{"compound": "bare cubic TaN(100), distorted", "system": "C atom (bonded to 3 H and Si; one of 3 alike) of intact adsorbed SiMe3Cl, coverage 0.65 per nm²", "method": "r2SCAN+rVV10", "remark": "the thin slab distorts; the surface is metastable, as it has a lower form; at best metastable, as a reacted form is lower", "bond length C-H [Å]": 1.09, "bond length C-Si [Å]": 1.86, "height above the adsorbate-free surface's top heavy atom [Å]": 4.9}
{"compound": "pristine monoclinic HfO₂(001)", "system": "C atom (in CH3O; bonded to 3 H and O) of reacted MeOH (split into CH3O (on Hf) and H (on O)), coverage 0.95 per nm²", "method": "r2SCAN+rVV10", "remark": "the surface is metastable, as it has a lower form; other products may be lower", "bond length C-H [Å]": 1.09, "bond length C-O [Å]": 1.42, "height above the adsorbate-free surface's top heavy atom [Å]": 1.9}
{"compound": "bare a-InGaZnO₄", "system": "C atom (bonded to 3 H and Si; C-Si 1.86 Å; one of 5 alike) of intact adsorbed SiMe3(NHSiMe3), coverage 0.86 per nm²", "method": "r2SCAN+rVV10", "remark": "one small patch, and a learned potential made the glass; a bond of the surface opens", "bond length C-H [Å]": 1.09, "height above the adsorbate-free surface's top heavy atom [Å]": 0.8}
{"compound": "a-Al₂O₃ (7.2 OH/nm²)", "system": "C atom (bonded to 2 H, C and Al; C-C 1.54 Å, C-Al 1.99 Å; one of 2 alike) of intact adsorbed AlEt3, coverage 0.90 per nm²", "method": "r2SCAN+rVV10", "remark": "one small patch, and a learned potential made the glass; the surface is metastable, as it has a lower form", "bond length C-H [Å]": 1.10, "height above the adsorbate-free surface's top heavy atom [Å]": 2.4}
{"compound": "silicon (100) surface in the 2×1 reconstruction with one hydrogen atom bonded to each dimer atom", "system": "C atom (in C4H10Al; bonded to 2 H, C and Al; one of 2 alike) of the adsorbed product of the step Si-H* + AlEt3 → Si-AlEt2* + C2H6, coverage 0.85 per nm²", "method": "r2SCAN+rVV10", "remark": "the product may have lower forms", "bond length C-H [Å]": 1.10, "bond length C-C [Å]": 1.53, "bond length C-Al [Å]": 1.96, "height above the adsorbate-free surface's top heavy atom [Å]": 2.6}
{"compound": "TMS-functionalized α-cristobalite SiO₂(101) with 2.4 O-TMS and 2.4 OH per nm²", "system": "surface C atom (bonded to 3 H, and to C of the adsorbate; 1.8 Å below the adsorbate-free surface's top heavy atom) beside reacted acetone (turned into C4H9O (with CH3 from the slab, on Si)), coverage 0.61 per nm²", "method": "r2SCAN+rVV10", "remark": "one of several forms of this termination; other products may be lower", "bond length C-H [Å]": 1.09, "bond length C-C (to the adsorbate) [Å]": 1.52}
{"compound": "bare NiAl(110)", "system": "C atom (bonded to H and 2 C; one of 4 alike) of intact adsorbed MgCp2, coverage 1.08 per nm²", "method": "r2SCAN+rVV10", "remark": "partly dissociated, with a bond stretched by over 18%", "bond length C-H [Å]": 1.08, "shortest bond length C-C [Å]": 1.40, "longest bond length C-C [Å]": 1.45, "height above the adsorbate-free surface's top heavy atom [Å]": 2.4}
{"compound": "bare (0001)-oriented β-Si₃N₄ surface", "system": "C atom (bonded to 3 H and N; 1.9 Å above the adsorbate-free surface's top heavy atom) of intact adsorbed SiMe3(NMe2), coverage 0.67 per nm²", "method": "r2SCAN+rVV10", "remark": "the surface is metastable, as it has a lower form; at best metastable, as a reacted form is lower", "bond length C-H [Å]": 1.09, "bond length C-N [Å]": 1.51}
{"compound": "clean (110)-oriented RuAl surface", "system": "C atom (in C8H12Pt; bonded to H and 2 C, and to Ru of the surface; C-C 1.46 to 1.47 Å, C-surface Ru 2.33 Å) of reacted Pt(MeCp)Me3 (split into C8H12Pt (on Al and Ru), CH3 (on Al and Ru) and H (on Ru)), coverage 1.00 per nm²", "method": "r2SCAN+rVV10", "remark": "other products may be lower", "bond length C-H [Å]": 1.08, "height above the adsorbate-free surface's top heavy atom [Å]": 2.4}
{"compound": "Co(0001) (clean surface)", "system": "C atom (bonded to H and 2 C; one of 3 alike) of intact adsorbed benzene, coverage 1.19 per nm²", "method": "r2SCAN+rVV10", "bond length C-H [Å]": 1.09, "bond length C-C [Å]": 1.44, "height above the adsorbate-free surface's top heavy atom [Å]": 2.0}
{"compound": "W(110) (clean surface)", "system": "C atom (bonded to H, N and C, and to W of the surface; one of 2 alike) of intact adsorbed pyrrole, coverage 0.88 per nm²", "method": "r2SCAN+rVV10", "bond length C-H [Å]": 1.08, "bond length C-N [Å]": 1.47, "bond length C-C [Å]": 1.49, "bond length C-W (to the surface) [Å]": 2.19, "height above the adsorbate-free surface's top heavy atom [Å]": 2.1}
{"compound": "beta-gallium sesquioxide", "space_group": "C2/m, #12", "system": "C substituting for O adjacent to interstitial H (C_O–Hᵢ), charge +3, at a 3-fold site of O, C1 but nearly Cs symmetry", "method": "HSE06 at r2SCAN's lattice", "bond length C-H (at the defect) [Å]": 1.091}
{"compound": "gaseous tetrakis(ethylmethylamido)hafnium (Hf(NEtMe)4)", "system": "C atom (bonded to 3 H and C; one of 4 alike), isolated molecule", "method": "r2SCAN+rVV10", "bond length C-H [Å]": 1.09, "bond length C-C [Å]": 1.52}
{"compound": "Mo(110) (clean surface)", "system": "C atom (bonded to 2 H, C and I) of intact adsorbed EtI, coverage 0.89 per nm²", "method": "r2SCAN+rVV10", "remark": "at best metastable, as a reacted form is lower", "bond length C-H [Å]": 1.09, "bond length C-C [Å]": 1.49, "bond length C-I [Å]": 2.32, "height above the adsorbate-free surface's top heavy atom [Å]": 3.9}
{"compound": "Si₀.₅Ge₀.₅(100) with Si–OH and Ge–H on every dimer, alternating sides along the dimer row", "system": "C atom (in CH3; bonded to 3 H, and to Si of the surface) of reacted InMe3 (split into C2H6In (on Ge and O) and CH3 (on Si)), coverage 0.82 per nm²", "method": "r2SCAN+rVV10", "remark": "one random arrangement of the alloy; other products may be lower", "bond length C-H [Å]": 1.09, "bond length C-Si (to the surface) [Å]": 1.86, "height above the adsorbate-free surface's top heavy atom [Å]": 0.1}
{"compound": "gaseous benzene (C6H6)", "system": "C atom (bonded to H and 2 C; one of 6 alike), isolated molecule", "method": "r2SCAN+rVV10", "bond length C-H [Å]": 1.08, "bond length C-C [Å]": 1.39}
{"compound": "bare Ru(0001)", "system": "C atom (bonded to 3 H and C; C-C 1.51 Å) of intact adsorbed Si(OEt)4, coverage 0.99 per nm²", "method": "r2SCAN+rVV10", "bond length C-H [Å]": 1.09, "height above the adsorbate-free surface's top heavy atom [Å]": 6.5}
{"compound": "bare (010) surface of NiSi (space group Pnma, b < a and b < c)", "system": "C atom (bonded to H, 2 C and Ni; one of 8 alike) of intact adsorbed NiCp2, coverage 0.89 per nm²", "method": "r2SCAN+rVV10", "remark": "the thin slab distorts; the surface is metastable, as it has a lower form; partly dissociated, with a bond stretched by over 18%", "bond length C-H [Å]": 1.08, "shortest bond length C-C [Å]": 1.42, "longest bond length C-C [Å]": 1.44, "bond length C-Ni [Å]": 2.06, "height above the adsorbate-free surface's top heavy atom [Å]": 5.7}
{"compound": "gaseous butanol (BuOH)", "system": "C atom (bonded to 3 H and C), isolated molecule", "method": "r2SCAN+rVV10", "bond length C-H [Å]": 1.09, "bond length C-C [Å]": 1.52}
{"compound": "4H-SiC", "space_group": "P63mc", "system": "interstitial C next to interstitial H, 4H polytype, charge 0, Cs symmetry", "method": "r2SCAN", "bond length C-H (at the defect) [Å]": 1.095, "net spin moment [μB]": 1}
{"compound": "gaseous isopropoxodimethylaluminium (AlMe2(OiPr))", "system": "C atom (bonded to H, O and 2 C), isolated molecule", "method": "r2SCAN+rVV10", "bond length C-H [Å]": 1.10, "bond length C-O [Å]": 1.42, "bond length C-C [Å]": 1.52}
{"compound": "bare TiN(100)", "system": "C atom (bonded to H, 2 C and Pt) of intact adsorbed Pt(MeCp)Me3, coverage 0.86 per nm²", "method": "r2SCAN+rVV10", "remark": "partly dissociated, with a bond stretched by over 18%", "bond length C-H [Å]": 1.10, "shortest bond length C-C [Å]": 1.46, "longest bond length C-C [Å]": 1.47, "bond length C-Pt [Å]": 2.19, "height above the adsorbate-free surface's top heavy atom [Å]": 3.2}
{"compound": "hydroxylated (-111) face of monoclinic-phase ZrO₂ bearing 4.5 bridging OH groups per square nanometer", "system": "C atom (in C9H24HfN3; bonded to 2 H, N and C; one of 3 alike) of the adsorbed product of the step O-H* + Hf(NEtMe)4 → O-Hf(NEtMe)3* + HNEtMe, coverage 0.75 per nm²", "method": "r2SCAN+rVV10", "remark": "the product may have lower forms", "bond length C-H [Å]": 1.10, "bond length C-N [Å]": 1.47, "bond length C-C [Å]": 1.52, "height above the adsorbate-free surface's top heavy atom [Å]": 1.8}
{"compound": "wurtzite aluminium nitride", "system": "C substituting for N adjacent to interstitial H (C_N–Hᵢ), charge 0, Cs symmetry", "method": "RPBE at r2SCAN's lattice", "bond length C-H (at the defect) [Å]": 1.102}
{"compound": "gaseous ethylbenzene (PhEt)", "system": "C atom (bonded to H and 2 C; the 2nd highest in binding energy of 3 such), isolated molecule", "method": "r2SCAN+rVV10", "bond length C-H [Å]": 1.08, "bond length C-C [Å]": 1.39}
{"compound": "clean (100)-oriented MgO surface", "system": "C atom (bonded to 2 H, C and Zn; one of 2 alike) of intact adsorbed ZnEt2, coverage 0.71 per nm²", "method": "r2SCAN+rVV10", "bond length C-H [Å]": 1.10, "bond length C-C [Å]": 1.54, "bond length C-Zn [Å]": 1.98, "height above the adsorbate-free surface's top heavy atom [Å]": 2.8}
{"compound": "bare Cu(111)", "system": "C atom (bonded to 2 H, O and C) of intact adsorbed BuOH, coverage 1.14 per nm²", "method": "r2SCAN+rVV10", "bond length C-H [Å]": 1.10, "bond length C-O [Å]": 1.45, "bond length C-C [Å]": 1.51, "height above the adsorbate-free surface's top heavy atom [Å]": 3.2}
{"compound": "gaseous triethylindium (InEt3)", "system": "C atom (bonded to 3 H and C; one of 3 alike), isolated molecule", "method": "r2SCAN+rVV10", "bond length C-H [Å]": 1.09, "bond length C-C [Å]": 1.53}
{"compound": "gaseous triisopropylaluminium (Al(iPr)3)", "system": "C atom (bonded to H, 2 C and Al; one of 3 alike), isolated molecule", "method": "r2SCAN+rVV10", "bond length C-H [Å]": 1.10, "shortest bond length C-C [Å]": 1.53, "longest bond length C-C [Å]": 1.54, "bond length C-Al [Å]": 1.98}
{"compound": "uncovered (111) face of CoSi₂ with a terminal silicon–cobalt–silicon trilayer", "system": "C atom (bonded to H and 2 C; one of 3 alike) of intact adsorbed pyridine, coverage 0.91 per nm²", "method": "r2SCAN+rVV10", "bond length C-H [Å]": 1.08, "shortest bond length C-C [Å]": 1.38, "longest bond length C-C [Å]": 1.39, "height above the adsorbate-free surface's top heavy atom [Å]": 4.0}
{"compound": "clean (10-10)-oriented GaN surface", "system": "C atom (in C4H12NSi; bonded to 3 H and Si; one of 2 alike) of reacted SiMe3(NMe2) (split into C4H12NSi (on Ga and N) and CH3 (on Ga)), coverage 1.01 per nm²", "method": "r2SCAN+rVV10", "remark": "other products may be lower", "bond length C-H [Å]": 1.09, "bond length C-Si [Å]": 1.86, "height above the adsorbate-free surface's top heavy atom [Å]": 2.8}
{"compound": "gaseous tris(isopropylcyclopentadienyl)lanthanum (La(iPrCp)3)", "system": "C atom (bonded to H, 2 C and La; C-C 1.41 Å, C-La 2.83 Å; one of 6 alike), isolated molecule", "method": "r2SCAN+rVV10", "bond length C-H [Å]": 1.08}